r2SCAN predicts that MgTi2Au3 in P4/mmm has a lowest ω_opt(Γ) (< 0 if imaginary) of 57.52 cm^-1.
BEEF-vdW gives Sc2RuIr in P4/mmm (remark: doubtful) an electronic density of states near the Fermi level (within about 0.2 eV) of 0.481 states/eV per atom and a mean carrier speed at the Fermi energy of 5.951 10⁵ m/s.
r2SCAN predicts that AuGaSe2 in I-42d has a lowest ω_opt(Γ) (< 0 if imaginary) of -25.42 cm^-1.
PET-OMat-S (machine-learned potential) predicts that Cd3ZnS4 in P-43m (at 3 GPa) has an average volume per atom of 23 Å^3/atom.
r2SCAN predicts that Zr2TiPt3GeSi2 in Imm2 (+0.75% shear strain between [010] and [001]) has a ΔE vs. the undeformed cell of 0.269 meV per atom and a τ_shear of 0.623 GPa.
r2SCAN predicts that D022 VNi3 (remark: without LO-TO splitting) has a highest phonon wavenumber at q = 0 (without LO–TO splitting) of 279 cm^-1.
r2SCAN gives Ca2Rh2Ag in Immm a lowest ω_opt(Γ) (< 0 if imaginary) of 68.92 cm^-1.
HSE06 predicts that TaWNb4 in Cmmm has an average volume per atom of 17 Å^3/atom.
r2SCAN predicts that RhCu3 in P-6m2 has a calculated E_gap of 0.0 eV.
LDA gives Zr2SnS2Se4 in P3m1 (remark: doubtful: it includes the strain energy of another functional's geometry) an enthalpy of formation of -1.1 eV per atom.
LDA predicts that AuGaS2 in I-42d has an enthalpy of formation of -0.4 eV per atom.
B3LYP gives AlGaSSe2 in Cc (remark: doubtful: it includes the strain energy of another functional's geometry) a formation energy referenced to the I41md phases of Ga2SSe2 and Al2SSe2 of 2.187 meV per atom.
HSE06 predicts that ScZrIn in I4mm has a bulk modulus of 83 GPa.
PBEsol gives AlB3As4 in R3m (on the lattice of AlB3P4) an electronic density of states near the Fermi level (within about 0.2 eV) of 0.144 states/eV per atom.
HSE06 predicts that CaPb3F8 in Pm-3m has a mass per unit volume of 6.800 g/cc, a mean distance to the closest neighbouring atom of 2.463 Å, a length of lattice vector a of 5.835 Å, a mean separation ⟨d⟩ between calcium and its 8 closest neighbors of 2.431 Å and a mean separation ⟨d⟩ between lead and its 8 closest neighbors of 2.560 Å.
PET-OMAD-S (machine-learned potential) gives ZrRu2Ge in P4/mmm an elastic constant C44 of 94.62 GPa, an isotropic Poisson ratio (VRH) of 0.295, an isotropic aggregate V_P of 5.794 km s⁻¹, a transverse acoustic velocity v_T in polycrystalline form of 3.126 km s⁻¹ and a Debye temperature from elastic constants of 421.7 K.